Calculated properties

We ran CCSD(T)//ωB97X-D3(BJ) on gaseous Zr(SH)2 (name: bis(sulfanyl)zirconium) (remark: not checked against measurements) and found that its VDE of the anion is 1.63 eV.
We ran r²SCAN-D4//ωB97X-D3(BJ) on gaseous Hacnac (name: 4-methylamino-3-penten-2-one) (remark: not checked against measurements; more diffuse functions might bind the anion more; the ion is at best metastable) and found that its VDE of the anion is 0.17 eV.
When gaseous ZrMe2 (name: dimethylzirconium) is calculated with PBE0-D3(BJ)//ωB97X-D3(BJ) (remark: not checked against measurements), the VDE of the anion is 0.59 eV.
When gaseous BMe(PH3) (name: methyl(phosphine)boron) is calculated with ωB97M-V//ωB97X-D3(BJ) (remark: not checked against measurements), the VDE of the anion is 0.43 eV.
When gaseous MnI(CO) (name: carbonyliodomanganese) is calculated with r²SCAN-D4//ωB97X-D3(BJ) (remark: not checked against measurements; probably a little low, as the bonds to iodine come out too short), the VDE of the anion is 1.82 eV.
We ran r²SCAN-D4//ωB97X-D3(BJ) on gaseous InMe2(dmp) (name: (3-dimethylaminopropyl)dimethylindium (DADI)) (remark: not checked against measurements; the ion is at best metastable) and found that its anion VDE (rearranged anion structure) is 1.14 eV.
When gaseous C3F6 (name: hexafluoropropene) is calculated with r²SCAN-D4//ωB97X-D3(BJ) (remark: not checked against measurements), the VDE of the anion is 1.95 eV.
When gaseous CMe2 (name: dimethylcarbon) is calculated with ωB97M-V//ωB97X-D3(BJ) (remark: not checked against measurements), the VDE of the anion is 0.34 eV.
When gaseous Bi(NMe2) (name: (dimethylamido)bismuth) is calculated with ωB97M-V//ωB97X-D3(BJ) (remark: not checked against measurements), the VDE of the anion is 1.13 eV.
When gaseous Mo(NH3) (name: amminemolybdenum) is calculated with ωB97M-V//ωB97X-D3(BJ) (remark: not checked against measurements; the ion is at best metastable), the VDE of the anion is 0.33 eV.
When gaseous TaFCl2 (name: dichlorofluorotantalum) is calculated with CCSD(T)//ωB97X-D3(BJ) (remark: not checked against measurements), the VDE of the anion is 1.53 eV.
When gaseous SiF4 (name: silicon tetrafluoride) is calculated with B2GP-PLYP-D3(BJ)//ωB97X-D3(BJ) (remark: not checked against measurements; the ion is at best metastable), the VDE of the anion is 2.24 eV.
When gaseous Cu(NMe2)2 (name: bis(dimethylamido)copper) is calculated with ωB97M-V//ωB97X-D3(BJ) (remark: not checked against measurements), the VDE of the anion is 2.21 eV.
When gaseous WF2(OH) (name: difluoro(hydroxo)tungsten) is calculated with PBE0-D3(BJ)//ωB97X-D3(BJ) (remark: not checked against measurements), the VDE of the anion is 1.09 eV.
We ran PBE0-D3(BJ)//ωB97X-D3(BJ) on gaseous RuCpH(CO)2 (name: dicarbonyl(cyclopentadienyl)hydridoruthenium) (remark: not checked against measurements; the ion is at best metastable) and found that its VDE of the anion is 1.10 eV.
When gaseous FeCl (name: iron monochloride) is calculated with B2GP-PLYP-D3(BJ)//ωB97X-D3(BJ) (remark: not checked against measurements), the VDE of the anion is 1.53 eV.